* low-density amorphous InGaZnO4 (5.53 g/cm³), O atom (of a hydroxyl; neighbours Zn at 2.05 Å (which has 4 O), In at 2.16 Å (6 O), In at 2.57 Å (6 O); H at 0.968 Å; 0.97 Å from the defect) at interstitial H (charge +1; as a hydroxyl; nearest metals Zn at 2.4 Å, In at 2.6 Å, In at 2.7 Å, Ga at 2.9 Å and In at 3.4 Å), spectrum broadened by 1 eV, photon energies calibrated using the experimental ZnO peak: r2SCAN with a full core hole (remark: such values missed their lab check; a learned potential made the glass; includes a lasting rearrangement of the glass) photon energy at which the O K-edge absorption cross section first reaches 0.25 Mb 533.00 eV, spectral centroid E_c of the oxygen K-edge absorption in the range 528 to 548 eV 539.29 eV, 1st peak energy in O K-XANES (of 2 peaks) 535.5 eV, photon energy of O K-edge absorption peak 2 of 2 540.4 eV
* wurtzite GaN [P63mc], Zn on Ga's site next to a vacancy of N, in its lowest form at each charge: DD-r2SCAN (remark: not checked against measurements) algebraically smallest eigenvalue of P_ij, the elastic dipole tensor, in the 0 charge state (positive if the crystal expands) -2.1 eV, middle principal value of the elastic dipole tensor P_ij at q = 0 (positive = expands the crystal) -2.1 eV, elastic dipole tensor, max. principal value (q = 0, > 0 for expansion) -0.7 eV
* (100) face of β-ZrF4, reaction Zr(CH3CN)* + CH3CN(g) → Zr(CH3CN)2* at a top Zr atom (originally bonded to 6 F), lateral cell area of 1.54 nm²: RPBE//r2SCAN+rVV10 (remark: not checked against measurements) energy change on ligand uptake 0.02 eV
* a-GeS2, reaction S-S + H2 → S-H + H-S of one molecule with one S-S bond, at one 2.05 Å bond picked for a low transition state and as typical, with the attacked S bonded to 1 S and 1 Ge, and the leaving S to 1 S and 1 Ge at an angle of 100° to the bond: r2SCAN+rVV10 (remark: a learned potential made the glass; other bonds change too; includes a lasting rearrangement of the glass) ZPE correction to the TS energy (relative to the gas-phase molecule and the empty glass) 0.08 eV
* β-Si3N4(0001) with respective NH2 and NH surface densities of 6.0 and 6.0 nm⁻², reaction N-H* + Pt(MeCp)Me3 → N-Pt(MeCp)Me2* + CH4 (first ligand exchange), periodic cell with a 1.50 nm² cross section: r2SCAN+rVV10 change in slab dipole per cell along the outward normal from before to after the step, once any volatile product has left 0.16 e Å
* La/W co-substituted Pca2₁ Hf0.5Zr0.5O2 (La on 6.25% of cation sites, W on 3.12% of cation sites), unstressed, one Zr15Hf14La2WO64 SQS, uniform polarization inversion, SA-type oxygen displacement across the cation planes, Pbcm structure on the path: HSE06 on r2SCAN+rVV10 geometries calculated energy gap (at the transition state) 3.87 eV
* Zr-doped Mo(110)/bilayer graphene coincidence interface, solute coverage of one atom per 1.12 nm², surface unit cells matched 16:22, relative rotation 6.2°, -0.1% and -2.6% strain on graphene: RPBE+D4 (remark: the same calculation in r2SCAN missed its lab check; an idealized interface, with no sites tried inside the graphene; its dispersion energy is unsure; its electronic state is unsure) strengthening/embrittling energy per solute atom in the Rice-Wang model (solute on the cleaved graphene face, embrittling when negative) 5.09 eV
* cubic indium oxide, hydrogen–nitrogen complex (H_i–N_O), N↑ − N↓ equivalent to 1 μB at q = +1 and 0 μB at q = 0, higher-lying local minimum at q = 0: r2SCAN + one-dimensional multiphonon theory with HSE06 coupling (remark: one charge is never the lowest (negative U); other routes probably dominate; such values missed their lab check badly, and real capture can be far faster) direct non-radiative multiphonon capture cross-section for electrons at 300 K, defect initially in charge state +1 3.8e-17 cm²